First-principles data

Calculations on cleavage along the (110) plane of aluminium arsenide (AlAs) (#216) with r²SCAN (remark: this method missed its lab check; leaves out plastic flow and lattice trapping) yield a Griffith fracture toughness K_Ic (min. over crack front orientations) of 0.439 MPa m^0.5 and a mode I critical stress intensity factor from the Griffith criterion, maximized over crack-front directions of 0.473 MPa m^0.5.
Calculations on cleavage along the (111) plane of moly disilicide (MoSi2) (#139) (C11b phase) with r²SCAN (remark: this method missed its lab check; leaves out plastic flow and lattice trapping) yield a Griffith fracture toughness K_Ic (min. over crack front orientations) of 1.46 MPa m^0.5 and a mode I critical stress intensity factor from the Griffith criterion, maximized over crack-front directions of 1.54 MPa m^0.5.
With r²SCAN, we obtain for cleavage along the (001) plane of hafnium disilicide (HfSi2) (#63) (C49 structure, axes c < a < b) (remark: this method missed its lab check; leaves out plastic flow and lattice trapping) a Griffith fracture toughness K_Ic (min. over crack front orientations) of 0.90 MPa m^0.5 and a mode I critical stress intensity factor from the Griffith criterion, maximized over crack-front directions of 0.93 MPa m^0.5.
With r²SCAN, we obtain for cleavage along the (110) plane of boron nitride (BN) (#216) (remark: this method missed its lab check; leaves out plastic flow and lattice trapping) a Griffith fracture toughness K_Ic (min. over crack front orientations) of 2.25 MPa m^0.5 and a mode I critical stress intensity factor from the Griffith criterion, maximized over crack-front directions of 2.37 MPa m^0.5.
Calculations on cleavage along the (0001) plane of aluminum(III) oxide (Al2O3) (#167) (α-Al2O3-type structure) with r²SCAN (remark: this method missed its lab check; leaves out plastic flow and lattice trapping) yield a K_Ic (Griffith) of 1.30 MPa m^0.5.
With r²SCAN, we obtain for cleavage along the (110) plane of carborundum (SiC) (#216) (remark: this method missed its lab check; leaves out plastic flow and lattice trapping) a Griffith fracture toughness K_Ic (min. over crack front orientations) of 1.69 MPa m^0.5 and a mode I critical stress intensity factor from the Griffith criterion, maximized over crack-front directions of 1.84 MPa m^0.5.
Calculations on cleavage along the (100) plane of magnesium monoxide (MgO) (#225) with r²SCAN (remark: this method missed its lab check; leaves out plastic flow and lattice trapping) yield a K_Ic (Griffith) of 0.85 MPa m^0.5.
With r²SCAN, we obtain for cleavage on the (311) plane of TiN (Fm-3m) (remark: this method missed its lab check; r2SCAN probably overstates the clean faces' magnetism; leaves out plastic flow and lattice trapping) a Griffith fracture toughness K_Ic (min. over crack front orientations) of 1.61 MPa m^0.5 and a mode I critical stress intensity factor from the Griffith criterion, maximized over crack-front directions of 1.62 MPa m^0.5.
Calculations on cleavage on the (111) plane of Au (Fm-3m) with r²SCAN (remark: this method missed its lab check; leaves out plastic flow and lattice trapping) yield a Griffith fracture toughness K_Ic (min. over crack front orientations) of 0.328 MPa m^0.5 and a mode I critical stress intensity factor from the Griffith criterion, maximized over crack-front directions of 0.337 MPa m^0.5.
Calculations on cleavage along the (100) plane of carbon (C) (#227) with r²SCAN (remark: this method missed its lab check; leaves out plastic flow and lattice trapping) yield a Griffith fracture toughness K_Ic (min. over crack front orientations) of 3.46 MPa m^0.5 and a mode I critical stress intensity factor from the Griffith criterion, maximized over crack-front directions of 3.48 MPa m^0.5.
Calculations on cleavage along the (110) plane of nickel disilicide (NiSi2) (#225) (cubic fluorite phase) with r²SCAN (remark: this method missed its lab check; leaves out plastic flow and lattice trapping) yield a Griffith fracture toughness K_Ic (min. over crack front orientations) of 0.64 MPa m^0.5 and a mode I critical stress intensity factor from the Griffith criterion, maximized over crack-front directions of 0.73 MPa m^0.5.
Calculations on cleavage along the (211) plane of molybdenum (Mo) (#229) with r²SCAN (remark: this method missed its lab check; leaves out plastic flow and lattice trapping) yield a Griffith fracture toughness K_Ic (min. over crack front orientations) of 1.46 MPa m^0.5 and a mode I critical stress intensity factor from the Griffith criterion, maximized over crack-front directions of 1.49 MPa m^0.5.
Calculations on cleavage along the (0001) plane of tungsten monocarbide (WC) (#187) (WC prototype) with r²SCAN (remark: this method missed its lab check; leaves out plastic flow and lattice trapping) yield a K_Ic (Griffith) of 2.57 MPa m^0.5.
With r²SCAN, we obtain for cleavage on the (001) plane of TiSi2 (Fddd) (C54 structure, axes b < a < c) (remark: this method missed its lab check; leaves out plastic flow and lattice trapping) a Griffith fracture toughness K_Ic (min. over crack front orientations) of 1.12 MPa m^0.5 and a mode I critical stress intensity factor from the Griffith criterion, maximized over crack-front directions of 1.21 MPa m^0.5.
With r²SCAN, we obtain for cleavage along the (101) plane of tungsten silicide (WSi2) (#139) (C11b phase) (remark: this method missed its lab check; leaves out plastic flow and lattice trapping) a Griffith fracture toughness K_Ic (min. over crack front orientations) of 1.47 MPa m^0.5 and a mode I critical stress intensity factor from the Griffith criterion, maximized over crack-front directions of 1.48 MPa m^0.5.
With r²SCAN, we obtain for cleavage along the (211) plane of ruthenium monoaluminide (RuAl) (#221) (remark: this method missed its lab check; r2SCAN probably overstates the clean faces' magnetism; leaves out plastic flow and lattice trapping) a Griffith fracture toughness K_Ic (min. over crack front orientations) of 1.32 MPa m^0.5 and a mode I critical stress intensity factor from the Griffith criterion, maximized over crack-front directions of 1.34 MPa m^0.5.
With r²SCAN, we obtain for cleavage along the (110) plane of gold dialuminide (AuAl2) (#225) (cubic fluorite phase) (remark: this method missed its lab check; leaves out plastic flow and lattice trapping) a Griffith fracture toughness K_Ic (min. over crack front orientations) of 0.56 MPa m^0.5 and a mode I critical stress intensity factor from the Griffith criterion, maximized over crack-front directions of 0.60 MPa m^0.5.
Calculations on cleavage along the (100) plane of tantalum trialuminide (TaAl3) (#139) (D0₂₂ phase) with r²SCAN (remark: this method missed its lab check; leaves out plastic flow and lattice trapping) yield a Griffith fracture toughness K_Ic (min. over crack front orientations) of 1.08 MPa m^0.5 and a mode I critical stress intensity factor from the Griffith criterion, maximized over crack-front directions of 1.09 MPa m^0.5.
Calculations on cleavage along the (10-10) plane of zinc monoxide (ZnO) (#186) (WZ phase) with r²SCAN (remark: this method missed its lab check; leaves out plastic flow and lattice trapping) yield a Griffith fracture toughness K_Ic (min. over crack front orientations) of 0.54 MPa m^0.5 and a mode I critical stress intensity factor from the Griffith criterion, maximized over crack-front directions of 0.56 MPa m^0.5.
Calculations on cleavage along the (100) plane of lead monotelluride (PbTe) (#225) with r²SCAN (remark: this method missed its lab check; leaves out plastic flow and lattice trapping) yield a Griffith fracture toughness K_Ic (min. over crack front orientations) of 0.18 MPa m^0.5 and a mode I critical stress intensity factor from the Griffith criterion, maximized over crack-front directions of 0.182 MPa m^0.5.
Calculations on cleavage along the (110) plane of iron monoaluminide (FeAl) (#221) with r²SCAN (remark: this method missed its lab check; a lower, probably false magnetic state was set aside; leaves out plastic flow and lattice trapping) yield a Griffith fracture toughness K_Ic (min. over crack front orientations) of 1.19 MPa m^0.5 and a mode I critical stress intensity factor from the Griffith criterion, maximized over crack-front directions of 1.30 MPa m^0.5.
Calculations on cleavage on the (0001) plane of Ti (P63/mmc) with r²SCAN (remark: this method missed its lab check; in r2SCAN the structure is unstable, or nearly so, even before it's strained; r2SCAN probably overstates the clean faces' magnetism; leaves out plastic flow and lattice trapping) yield a K_Ic (Griffith) of 0.79 MPa m^0.5.
Calculations on cleavage on the (311) plane of Ir (Fm-3m) with r²SCAN (remark: this method missed its lab check; leaves out plastic flow and lattice trapping) yield a Griffith fracture toughness K_Ic (min. over crack front orientations) of 1.97 MPa m^0.5 and a mode I critical stress intensity factor from the Griffith criterion, maximized over crack-front directions of 2.00 MPa m^0.5.